Calculated properties

gas-phase dissociative ionization e⁻ + GeH3(OiPr) → GeH3 + OiPr⁺ (rearranged) + 2 e⁻ by ωB97M-V//ωB97X-D3(BJ) (remark: not checked against measurements) → thermodynamic energy threshold E_thr at 0 K 9.26 eV